We ran r²SCAN+rVV10 on RbTlHg2Cl8 [P-1] and found that its average Rb Bader charge is 0.88 e, its average Tl Bader charge is 1.38 e, its average Hg Bader charge is 0.91 e and its average Cl Bader charge is -0.51 e.

When FeInO$_3$ [Pnma, orthorhombic] is calculated with r²SCAN+U, the average Fe Bader charge is 1.92 e, the average In Bader charge is 1.96 e and the average O Bader charge is -1.29 e.

We ran r2SCAN meta-GGA on Co$_2$RuGaC [P4/mmm, tetragonal] and found that its average Co Bader charge is 0.33 e, its average Ru Bader charge is -0.02 e, its average Ga Bader charge is 0.46 e and its average C Bader charge is -1.10 e.

We ran r2SCAN meta-GGA on La4FeOS6 [P63mc] and found that its average La Bader charge is 1.96 e, its average Fe Bader charge is 1.06 e, its average O Bader charge is -1.36 e and its average S Bader charge is -1.26 e.

We ran r²SCAN+rVV10 on C$_{22}$H$_{38}$N$_2$O$_6$S$_2$ [P$\bar{1}$, triclinic] and found that its average C Bader charge is 0.02 e, its average H Bader charge is 0.09 e, its average O Bader charge is -1.41 e, its average N Bader charge is -1.10 e and its average S Bader charge is 3.40 e.

When Bi$_2$MgHfO$_6$ [P2$_1$/c, monoclinic] is calculated with r2SCAN meta-GGA, the average Bi Bader charge is 1.92 e, the average Mg Bader charge is 1.77 e, the average Hf Bader charge is 2.67 e and the average O Bader charge is -1.38 e.

We ran r²SCAN+rVV10 on (C$_4$H$_4$N$_2$)(C$_6$H$_2$O$_4$Cl$_2$) [P$\bar{1}$, triclinic] and found that its average C Bader charge is 0.60 e, its average H Bader charge is 0.30 e, its average O Bader charge is -1.19 e, its average N Bader charge is -1.29 e and its average Cl Bader charge is -0.21 e.

When W$_3$FeB$_4$ [Pmm2, orthorhombic] is calculated with r2SCAN meta-GGA, the average W Bader charge is 0.83 e, the average Fe Bader charge is 0.59 e and the average B Bader charge is -0.77 e.

We ran r2SCAN meta-GGA on Ba$_2$WO$_5$ [Pnma, orthorhombic] and found that its average Ba Bader charge is 1.61 e, its average W Bader charge is 3.07 e and its average O Bader charge is -1.26 e.

When BaSrPt8B2 [P6/mmm] is calculated with r2SCAN meta-GGA, the average Ba Bader charge is 1.33 e, the average Sr Bader charge is 1.43 e, the average Pt Bader charge is -0.43 e and the average B Bader charge is 0.33 e.

When Y$_2$CoGe$_4$ [Amm2, orthorhombic] is calculated with r2SCAN meta-GGA, the average Y Bader charge is 1.67 e, the average Co Bader charge is -0.55 e and the average Ge Bader charge is -0.70 e.

We ran r2SCAN meta-GGA on Ba4RuIr2O10 [Cmc21] and found that its average Ba Bader charge is 1.61 e, its average Ru Bader charge is 1.87 e, its average Ir Bader charge is 1.57 e and its average O Bader charge is -1.14 e.

We ran r2SCAN meta-GGA on TlSr$_2$CaCu$_2$O$_7$ [P4/mmm, tetragonal] and found that its average Tl Bader charge is 1.38 e, its average Sr Bader charge is 1.61 e, its average Ca Bader charge is 1.58 e, its average Cu Bader charge is 1.19 e and its average O Bader charge is -1.22 e.

When YMgZn$_{17}$ [R3m, rhombohedral] is calculated with r2SCAN meta-GGA, the average Y Bader charge is 1.60 e, the average Mg Bader charge is 1.59 e and the average Zn Bader charge is -0.19 e.

We ran r2SCAN meta-GGA on Sr$_5$Sn$_4$ [C2/m, monoclinic] and found that its average Sr Bader charge is 1.31 e and its average Sn Bader charge is -1.63 e.

We ran r2SCAN meta-GGA on K$_2$RaNb$_2$O$_7$ [I4/mmm, tetragonal] and found that its average K Bader charge is 0.85 e, its average Ra Bader charge is 1.62 e, its average Nb Bader charge is 2.82 e and its average O Bader charge is -1.28 e.

When ordered In$_{0.75}$Al$_{1.25}$O$_3$ [Ia$\bar{3}$d, cubic] is calculated with r2SCAN meta-GGA, the average In Bader charge is 2.01 e, the average Al Bader charge is 2.57 e and the average O Bader charge is -1.57 e.

When Ca2NiCu [R3m] is calculated with r²SCAN+rVV10, the average Ca Bader charge is 1.03 e, the average Ni Bader charge is -1.13 e and the average Cu Bader charge is -0.93 e.

We ran r2SCAN meta-GGA on AcNbO$_4$ [I4$_1$/a, tetragonal] and found that its average Ac Bader charge is 2.38 e, its average Nb Bader charge is 2.74 e and its average O Bader charge is -1.28 e.

We ran r2SCAN meta-GGA on Y$_2$IrO$_6$ [P4$_2$/mnm, tetragonal] and found that its average Y Bader charge is 2.27 e, its average Ir Bader charge is 2.36 e and its average O Bader charge is -1.15 e.

We ran r2SCAN meta-GGA on YMg$_2$Cu$_9$ [P6$_3$/mmc, hexagonal] and found that its average Y Bader charge is 1.71 e, its average Mg Bader charge is 1.55 e and its average Cu Bader charge is -0.54 e.

When Tb$_2$Au$_5$F$_{21}$ [P$\bar{1}$, triclinic] is calculated with r2SCAN meta-GGA, the average Tb Bader charge is 2.44 e, the average Au Bader charge is 1.59 e and the average F Bader charge is -0.61 e.

We ran r2SCAN meta-GGA on Y$_3$Au$_2$ [P4/mbm, tetragonal] and found that its average Y Bader charge is 1.42 e and its average Au Bader charge is -2.13 e.

When Cr$_2$N [P2$_1$/c, monoclinic] is calculated with r2SCAN meta-GGA, the average Cr Bader charge is 0.82 e and the average N Bader charge is -1.65 e.

When FeTaO$_4$ [P2/c, monoclinic] is calculated with r²SCAN+U, the average Fe Bader charge is 2.00 e, the average Ta Bader charge is 3.02 e and the average O Bader charge is -1.26 e.

When Mn$_3$Ir$_5$ [Cmmm, orthorhombic] is calculated with r2SCAN meta-GGA, the average Mn Bader charge is 0.90 e and the average Ir Bader charge is -0.54 e.

When ZrTi2O6 [Cm] is calculated with r2SCAN meta-GGA, the average Zr Bader charge is 2.74 e, the average Ti Bader charge is 2.34 e and the average O Bader charge is -1.24 e.

When Ti2MoAu [P4/mmm] is calculated with r2SCAN meta-GGA, the average Ti Bader charge is 1.25 e, the average Mo Bader charge is -1.05 e and the average Au Bader charge is -1.44 e.

We ran r²SCAN+U on NaCu$_3$F$_6$ [Cmmm, orthorhombic] and found that its average Na Bader charge is 0.92 e, its average Cu Bader charge is 1.21 e and its average F Bader charge is -0.76 e.

We ran r2SCAN meta-GGA on TiNb$_5$Ru$_{10}$B$_4$ [P4/m, tetragonal] and found that its average Ti Bader charge is 1.44 e, its average Nb Bader charge is 1.34 e, its average Ru Bader charge is -0.70 e and its average B Bader charge is -0.27 e.

We ran r2SCAN meta-GGA on CaCu$_3$Zn$_2$ [Cmcm, orthorhombic] and found that its average Ca Bader charge is 1.42 e, its average Cu Bader charge is -0.41 e and its average Zn Bader charge is -0.10 e.

When Ni$_2$Al [Pnma, orthorhombic] is calculated with r2SCAN meta-GGA, the average Ni Bader charge is -0.99 e and the average Al Bader charge is 1.97 e.